HfBaSb₂ (No. 166) | r2SCAN+rVV10 | magnetic moment 0.00 μB per atom